Within r2SCAN ΔSCF on r2SCAN+rVV10 geometries, a surface Cu atom (bonded to 9 Cu, and to Sn of the adsorbate; level with the adsorbate-free surface's top heavy atom; one of 3 alike) beside reacted Sn(NMe2)4 (split into C6H18N3Sn (on Cu) and C2H6N (on Cu)) on Cu(111) (clean surface) (coverage 0.67 per nm²) (remark: its lab check passed, but had no case like this; other products may be lower) is found to have a Cu 2p3/2 core-level binding energy (CLBE, Fermi-level reference, aligned to one measured peak) of 932.85 eV, a ΔBE(Cu 2p3/2) vs. the substrate peak of 0.05 eV, a Cu 2p3/2 core-level shift excluding final-state screening, relative to the same line of the substrate of -0.04 eV and a relaxation contribution to the Cu 2p3/2 chemical shift with respect to the substrate peak of 0.09 eV.